DFT results

Formula  Space group  Case  Functional  Remark  Result
triclinic Al1 In6 Sb7  P1, no. 1  neutral V_Sb (site 1 of 7), 28-atom cell  DFT-HSE06  -  calculated gap between filled and empty levels 0.000 eV
HfSn3Se8  P-1  -  rVV10  -  calculated gap between filled and empty levels 0.000 eV
rhombohedral Cd4 Hg1 Mg2 Se7  R3m, no. 160  As_Se (site 3 of 7), 1 in 28  DFT-HSE06  -  calculated gap between filled and empty levels 0.000 eV
Ti2Ru3Sb2  R3m  neutral Ti-on-Ru antisite (site 2 of 3), 28-atom cell  DFT-PBEsol  doubtful: the cell isn't fully relaxed  calculated gap between filled and empty levels 0.000 eV
chalcopyrite zinc germanium arsenide  -  Se_Ge, 1 in 8  AM05+U  -  calculated gap between filled and empty levels 0.000 eV
rhombohedral Ca1 Ni1 O3  R-3c, no. 167  -  optB88-vdW  -  calculated gap between filled and empty levels 0.000 eV
tetragonal Bi1 Ga2 P1  I-42d, no. 122  -  DFT-PBEsol  -  calculated gap between filled and empty levels 0.000 eV
rhombohedral Sb2 Se2 Te1  R-3m, no. 166  -  rVV10  -  calculated gap between filled and empty levels 0.171 eV
La2Ti2SiO9  C2/m  Ca substituting for La (19-fold site), 1 in 4  DFT-HSE06  -  calculated gap between filled and empty levels 2.260 eV; net spin moment of the cell 1 μB; largest spin moment on one atom 0.438 μB
pyrite-type MgSe2  Pa-3, no. 205  I_Se, 1 in 16  DFT (LDA)  -  calculated gap between filled and empty levels 0.152 eV
Ti3InN  Pm-3m  As substituting for Ti, 1 in 24  DFT-HSE06  -  calculated gap between filled and empty levels 0.000 eV
Bi2 Ca1 S4  -  neutral V_Bi in a sheet, 28-atom cell  WC  -  calculated gap between filled and empty levels 0.403 eV